Simulation summary

Compound, Functional, Magnetic moment [Bohr magnetons per atom]
rhombohedral BS, HSE06+D3, 0.00